First-principles data

Calculations on Mo4N3 (space group I4/mmm, No. 139) with HISS yield an electronic density of states near the Fermi level (within about 0.2 eV) of 0.609 states/eV per atom.
With HSE06, we obtain for TiPt4Al (space group Cmmm, No. 65) (biaxially strained by +2% in the (001) plane) a volume of 15.1 Å³ per atom.
Calculations on SrMg2Ag3 (space group P6/mmm, No. 191) with HSE12s yield a volume of 23.6 Å³ per atom.
With PET-OMAD-S (machine-learned potential), we obtain for Sn5Ge4C3 (space group P3m1) a frequency of the lowest Γ-point optical mode (negative values denote imaginary frequencies) of -30.54 cm^-1.
Calculations on CaMg2PAs (space group P3m1, No. 156) with PBEsol yield a directionally averaged hole effective mass (harmonic mean) of 0.291 m_0, a Hill shear modulus of 40.53 GPa, a modulus of elasticity (Hill average) of 98.19 GPa, a single-crystal elastic constant C11 of 114.2 GPa and a single-crystal elastic constant C12 of 38.38 GPa.
Calculations on ordered AlP0.6Sb0.4 (space group I-4m2, No. 119) with PBEsol (remark: doubtful) yield a directionally averaged hole effective mass (harmonic mean) of 0.289 m_0.
With HSE06, we obtain for Ta4Pd (space group Fmmm) a calculated E_g of 0.00 eV.
With PET-OMat-S (machine-learned potential), we obtain for RbMoF6 (space group R-3) a compression modulus of 14 GPa.
Calculations on RbHgBiBrCl5 (space group P1, No. 1) with PBEsol yield a mean electronic dielectric constant ε_∞ of 3.359 and an orientationally averaged refractive index in the long-wavelength limit of 1.833.
With PBEsol, we obtain for BeCu2BrCl3 (space group Cm, No. 8) ((010) in-plane biaxial strain of -2.4%, no out-of-plane cell relaxation) a strain energy of 5.976 meV atom⁻¹ and an average of the two in-plane principal stresses (tension taken as positive) of -2.059 GPa.
Calculations on Sr2GaPO6 (space group Fm-3m) with PBEsol yield a compression modulus of 189 GPa.
Calculations on Ca2CdS3 (space group Immm, No. 71) with PBEsol (remark: doubtful) yield a directionally averaged hole effective mass (harmonic mean) of 0.601 m_0.